Calculated properties

Ba4Zn3CdSn4 (space group Imm2) by SOGGA (remark: doubtful: it includes the strain energy of another functional's geometry) → energy of mixing from BaZnSn and BaCdSn in the P63/mmc structure 5.550 meV/atom